According to OFR2, ordered Sn$_{0.6}$Ge$_{0.1}$Si$_{0.3}$ (space group R3m, no. 160) (remark: doubtful: the k-mesh, or the interpolation on it, may be too coarse) has a D(E) averaged from about 0.2 eV below to about 0.2 eV above E$_{F}$ of 0.122 states/eV per atom. At the B1WC level, Rb2AuCuSe2 (space group C2/m) (on the lattice of Rb2AuCuTe2) shows a theoretical E$_{gap}$ of 2.39 eV.